Simulation summary

triclinic GaCdAgTe3 [P1, no. 1] / PBEsol (remark: doubtful: it relaxed to a cell whose proportions differ from the given one's by over 8%) / V/N 31.3 Å3/atom
triclinic GaSrB2S2O4 [P-1, no. 2] / HSE06 (remark: doubtful: the cell and its end members may not have kept one structure) / SrGaB2O6–SrGaB2S6 mixing energy (R-3 endmembers as reference) -118.1 meV atom⁻¹